crystal, symmetry, case, theory, result
BaCl6Pt, C2/c, "O_Cl defect, site 8f at 0.2 0.49 0.5", r²SCAN+rVV10 with HSE06 band edges, transition level above valence band (+1/0) 0.04 eV; transition level below conduction band (+1/0) 3.06 eV; transition level above valence band (0/-1) 2.15 eV; transition level below conduction band (0/-1) 0.96 eV
P4SiSnZn2, I-4, "Al_Zn defect, site 2a at 0 0 0", r²SCAN with HSE06 band edges, transition level above valence band (+1/0) 1.91 eV; transition level below conduction band (+1/0) 0.04 eV
N3VZn2, Cmc2_1, N_i defect, r²SCAN with HSE06 band edges, transition level above valence band (+2/+1) 0.54 eV; transition level below conduction band (+2/+1) 1.81 eV; transition level above valence band (+1/0) 1.43 eV; transition level below conduction band (+1/0) 0.91 eV; transition level above valence band (0/-1) 1.84 eV; transition level below conduction band (0/-1) 0.50 eV
CuO9P2Zn3, C2/m, "(110) slab, terminated by O over O, from the bulk band edges", HSE06, ionization energy 8.18 eV